Calculated properties

[HSE06+D3(BJ)] C5H7N3O3 in P21/c, at 4 GPa: calculated band gap = 2.8 eV